* amorphous HfO₂ with 6.7 OH/nm², reaction C11H19O2* + H2O → Hthd + OH* at a full inhibitor layer of 2,2,6,6-tetramethyl-3,5-heptanedione (enol) (bound by Hthd + OH* → C11H19O2* + H2O; 1.7 per nm²), 1.19 nm² periodic slab, gas held at 10 Pa: transition-state theory on ωB97M-V//r2SCAN+rVV10 (remark: r2SCAN+rVV10 missed its lab check on layers' densities and losses; crowded by its periodic images; one patch of a glass that a learned potential made) Arrhenius Ea of the reaction from the adsorbed state at 250 °C 1.88 eV, log10 of the surface reaction rate constant relative to the adsorbed state, k in s⁻¹, T = 250 °C -5.0, log10(k_rev/s⁻¹) at 250 °C 12.4, log10 of the reactive uptake coefficient at 250 °C -11.7